Simulation summary

| Crystal | Space group | Theory | net spin moment [Bohr magnetons per atom] |
|---|---|---|---|
| Hf2CrRe3 | P63/mmc | DFT-PBE | 0.00 |
| tetragonal BiAu₂Br₅ | I4/m, No. 87 | r2SCAN+D4 | 0.00 |
| trigonal Sc₅Ti₃C₂ | P-3m1, No. 164 | DFT-PBE | 0.07 |
| quadruple perovskite LaCu₃Mn₄O₁₂ | - | DFT-r2SCAN | 0.50 |
| monoclinic KFeAs₂ | Cm, No. 8 | DFT-r2SCAN | 0.00 |
| rhombohedral SrTi(BO₃)₂ | R-3, No. 148 | DFT-r2SCAN | 0.00 |
| monoclinic RbCoO₂ | C2/c, No. 15 | r2SCAN+U | 0.00 |
| hexagonal Ge₃O₃(BO₃)₂ | P-6m2, No. 187 | DFT-PBE | 0.00 |
| MgWF6 | R-3 | r2SCAN+U | 0.25 |
| tetragonal TiNbSb | I4/mmm, No. 139 | DFT-PBE | 0.00 |
| SrCa2N2 | Pbcn | DFT-r2SCAN | 0.00 |
| rhombohedral ScCoH₆ | R-3m, No. 166 | DFT-r2SCAN | 0.00 |